Simulation summary

formula & symmetry & system & method & remark & result \\
\hline
Cs4TlCl5 & I4 & - & HISS+SOC & - & theoretical VBM–CBM gap 5.19 eV \\
SrZn$_2$InSi & C2 & - & hybrid DFT (HSE06) & - & atomic volume 21.7 Å3/atom \\
Cs2AsBr5 & I4mm, tetragonal & - & PET-OMat-S (machine-learned potential) & - & atomic volume 43.1 Å3/atom \\
VW & Pm$\bar{3}$m & (1,1) superlattice & HSE12s+SOC & - & theoretical VBM–CBM gap 0.00 eV \\
In$_3$GaTe$_2$S$_2$ & Cm & - & MS0 & doubtful: it includes the strain energy of another functional's geometry & formation energy from the elements -0.42 eV atom⁻¹ \\
MnCrB$_2$ & Amm2 & - & AM05 & doubtful: it includes the strain energy of another functional's geometry & formation energy from the elements -0.54 eV atom⁻¹ \\
HfPt4Se9Te & P3m1 & +0.8% biaxial strain in the (0001) plane & r2SCAN+D3(BJ) & - & lowest Γ-point phonon frequency excluding acoustic modes (imaginary reported as negative) 17.18 cm⁻¹ \\
Hf5TiSn2 & I4/mmm & - & GAM & - & near-Fermi-level density of states (DOS, window half-width ≈ 0.4 eV) 1.172 states/eV per atom \\